| Formula | System | Theory | Remark | Result |
|---|---|---|---|---|
| OH-terminated amorphous SiO2 (4.1 OH nm⁻²) | etch step (*O)2Si(OH)2 + H2O(g) + H2O(g) → (*O)Si(OH)3 + *OH + H2O(g) (H2O breaking the Si-O back bond, with a second H2O as the proton's relay; once the site has reacted with 1 H2O), Si center with Si-O distances of 1.61, 1.63, 1.63 and 1.63 Å before reaction, 1.63 Å bond cleaved, 1.45 nm² simulation cell | r2SCAN+rVV10 | one patch of a glass that a learned potential made; one site of one small amorphous model; the surface is metastable, as it has a lower form | equilibrium length of the product's new Si-O bond 1.63 Å; equilibrium length of the product's new O-H bond 0.98 Å |
| monoclinic HfO2 | Hf-site As (As(Hf)), spin state with total moment 0 μB for defect charge +1 and 1 μB for defect charge 0 | r²SCAN | one charge is never the lowest (negative U); such values missed their lab check | E_rel (q = +1, from the q = 0 geometry) 1.71 eV; mean number of phonons emitted (Huang–Rhys factor) on relaxing in charge state +1 from the charge 0 geometry 44; accepting-mode phonon energy ħΩ for charge state +1, along the +1/0 configuration coordinate 35 meV; E_rel (q = 0, from the q = +1 geometry) 2.05 eV; mean number of phonons emitted (Huang–Rhys factor) on relaxing in charge state 0 from the charge +1 geometry 71; accepting-mode phonon energy ħΩ for charge state 0, along the +1/0 configuration coordinate 26 meV |
| clean amorphous InGaZnO4 surface | surface In atom (bonded to 3 O, and to C of the adsorbate; 0.5 Å below the adsorbate-free surface's top heavy atom) beside reacted ZnMe2 (split into CH3Zn (on O) and CH3 (on In)), adsorbed at a surface density of 0.86 × 10¹⁴ per cm² | r2SCAN ΔSCF on r2SCAN+rVV10 geometries | its lab check passed, but had no case like this; one small patch, and a learned potential made the glass; its calibration, in a metal, may not carry over; other products may be lower | BE(In 3d5/2) relative to E_vac of the surface prior to adsorption (single-line experimental calibration) 450.24 eV |
| thermal ALD of Mo on Mo(321) from Mo(N(CH3)2)4, then O3, then H2 | doses: 10 Pa for 2 s then 100 Pa for 10 s then 100 Pa for 10 s, with 5 s purges | a mean-field microkinetic model on r2SCAN+rVV10//rev-vdW-DF2 (worse than guessing on published processes) | this model missed its lab check; every site acts as a step edge in the model; the model has no sink for the precursor's carbon, so any that stays limits growth; saturation is unsure, as dense layers rebuild the surface; self-limited growth | net Mo loading per cycle at T = 400 °C 1.3 atoms/nm² |